## In3GaO6 (R3), -2.4% biaxial strain in the (0001) plane, other dimensions held
DFT-HSE06 results
calculated min. direct gap: 3.475 eV

## Sn2ZrTiO6 (Pmm2), +3% uniaxial strain along [001]
DFT (LDA) results
calculated min. direct gap: 1.589 eV

## GeSi₂O₆ (C222), under 2 GPa pressure
DFT-PBE results
calculated min. direct gap: 4.809 eV

## CuAu-ordered Ga2PAs (P-4m2)
mBJ results
calculated min. direct gap: 1.868 eV
observed: GaP0.5As0.5 (alloy, F-43m): smallest direct gap = 2.04 eV (polycrystal, 1e+17 carriers per cm³, 300 K, electroreflectance)

## Pb₄S₃Se (Cmmm), -3% (001) biaxial strain
DFT-HSE06 results
calculated min. direct gap: 0.723 eV

## Sb₂Se₂Te, freestanding sheet, strained -1.5% along both in-plane axes
DFT-HSE06 results
calculated min. direct gap: 1.331 eV

## CaTiO₂S (P3m1), in the CaTiO₂Se lattice
DFT-r2SCAN results
calculated min. direct gap: 1.999 eV

## Zn₂CdHgSe₄ (P4̄2m)
HSE06@PBE results
calculated min. direct gap: 1.127 eV